DFT results

With r2SCAN molecular dynamics, we obtain for one impact of a neutral 50 eV Ar atom on bare silicon (100) with p(2×2) dimer buckling (incidence: normal, aim offset: 0.1 Å from the highest Si, impact parameters: 0.10 Å (Si, top) and 1.82 Å (Si, 1.4 Å below top), slab: 0 K, depth origin: highest host atom (negative = above)) (remark: one trajectory, not a mean) a PE gain (t = 379.3 fs) of 16.62 eV.